First-principles data

| Compound | Symmetry | System | Functional | Remark | Result |
|---|---|---|---|---|---|
| Cd3Al2GaAs3Se3 | Cm | - | r²SCAN | - | calculated band gap 1.3 eV |
| Ir2La5 | C2/c, no. 15 | (001)-oriented surface, 10.9 Å thick | PBEsol | - | calculated band gap 0.0 eV |
| Ga7P6As | Cm | Ge substituting for P (site 4 of 6), 1 in 12 | PBEsol | doubtful: it relaxed to a cell whose proportions differ from the given one's by over 8% | calculated widest gap near the Fermi level 1.070 eV; calculated gap between filled and empty levels 0.000 eV |
| Fe3Co3Pt2Ni2 | P4mm | - | PBEsol | - | density of states within about 0.2 eV of the Fermi level 0.938 states/eV per atom; spin polarisation near the Fermi level -52.16 %; shear modulus (Hill average) 79.25 GPa; Young's modulus (Hill average) 213.6 GPa; elastic constant C11 298.9 GPa; elastic constant C12 184.6 GPa |
| FeNb3Zr2 | R-3m, no. 166 | - | MACE-MPA-0 (machine-learned potential) | doubtful: it relaxed to a cell whose proportions differ from the given one's by over 8% | bulk modulus 137 GPa |
| SnCdK2S4 | C2, no. 5 | - | PBEsol | - | formation energy -0.9 eV/atom |
| B2 CuPd | Pm-3m, no. 221 | Ga-for-Pd substitution, on 1 of 16 sublattice sites | vdW-DF3-opt2 | - | density of states within about 0.4 eV of the Fermi level 0.617 states/eV per atom |
| Sn6CuAu5 | P-31m, no. 162 | (10-10)-oriented surface, 19.3 Å thick | r²SCAN | doubtful | density of states within about 0.2 eV of the Fermi level 0.402 states/eV per atom |
| Al3Cu2Co | P3m1, no. 156 | - | EAM (force field) | doubtful: it relaxed to a cell whose proportions differ from the given one's by over 8% | elastic constant C44 29.33 GPa; Poisson's ratio (Hill average) 0.345; longitudinal speed of sound in a polycrystal 5.044 km/s; transverse speed of sound in a polycrystal 2.451 km/s; elastic Debye temperature 339.1 K |
| La3Pt2NiIn3 | P-62m | - | PBEsol | - | volume 23 Å³/atom |
| HfZrVS6 | R3 | sheet, 1 layer | rVV10 | - | formation energy -1.3 eV/atom |
| W7Ag | Cmmm | (010) surface, 11.1 Å film | vdW-DF3-opt1 | - | work function 4.9 eV |